Computed values

yttrium dodecaboride (Fm-3m, No. 225) / r²SCAN / mean on site force constant (Y) 180 N/m / mean on site force constant (B) 315 N/m
Ho2ZnS2O14Te2 (P-1, No. 2), temperature: 300 K / r²SCAN / lattice thermal conductivity (a) 1.9 W/(m K) / lattice thermal conductivity (b) 1.4 W/(m K) / lattice thermal conductivity (c) 1.4 W/(m K)